Calculated properties

Task: estimate the PET-OMat-S (machine-learned potential) result for In₅SnSb₃Te [P1] (-1.2% uniaxial strain along [010]).
Answer: lowest Γ-point phonon frequency excluding acoustic modes (imaginary reported as negative) 40.12 cm-1

Task: estimate the DFT-PBEsol result for ordered PbS₀.₂₅Te₀.₇₅ [C2/m] (-1.5% uniaxial strain along [010]).
Answer: V/N 31.1 Å^3/atom